[SevenNet-l3i5 (machine-learned potential)] Mg3Hf3NiPd5 [Cmm2]: bulk modulus = 82 GPa
[HSE] Ta3Pd [No. 65]: bulk modulus = 209 GPa
[PET-OMAD-S+D3(BJ) (machine-learned potential)] ordered Cs0.5Rb0.5InCl3 [No. 8]: bulk modulus = 10 GPa
[LDA] CsZnSb [No. 160]: bulk modulus = 28 GPa